Simulation summary

Mg2Cu3Zn (space group R-3m); DFT (r2SCAN); formation enthalpy -0.2 eV atom⁻¹